DFT results

Pt$_3$Ag$_2$Cu$_2$ (I4mm, tetragonal) / r2SCAN meta-GGA / density: 14.93 g/cm³ / mean distance to the nearest neighbour: 2.661 Å / lattice constant a: 2.789 Å / lattice constant c: 26.53 Å / mean distance from the Pt site to its 12 nearest neighbours: 2.770 Å
Hf$_4$Mn$_2$Fe$_3$Co$_3$ (R$\bar{3}$m, rhombohedral) / PBEsol+DMFT / largest lasting moment of a d shell in the paramagnet: 1.370 μB / largest instantaneous moment of a d shell: 2.388 μB / mass enhancement of the quasiparticles: 1.966
FeSeO (P2$_1$/c, monoclinic), under 10 GPa / PET-OMat-S (machine-learned potential) / volume: 14.2 Å³/atom
MgCd$_3$Zn$_2$Se$_6$ (Cm, monoclinic), -1.5% (001) biaxial strain / DFT (PBEsol) / electron effective mass: 0.09 m_e
C28H16N2 (C2/c), at 1.5 GPa / PET-MAD-S 1.6+D3(BJ) (machine-learned potential) (remark: doubtful: it relaxed to a cell whose proportions differ from the given one's by over 8%; without LO-TO splitting) / highest zone-center phonon: 3219 cm-1
ordered Ti$_{0.75}$Zr$_{0.25}$S$_{0.75}$Se$_{1.25}$ (Cm, monoclinic) / r²SCAN+D3(BJ) / density of states within about 0.4 eV of the Fermi level: 0.234 states/eV per atom
PtCo$_3$Ga$_4$ (R3, rhombohedral), opposite spins on successive (0001) layers / HSE06 hybrid DFT / largest spin moment on one atom: 1.643 μB
Ba$_3$SnO$_5$ (P$\bar{4}$3m, cubic), at the lattice parameters of Ba$_3$GeO$_5$ / DD-RSH-CAM / theoretical smallest direct gap: 3.868 eV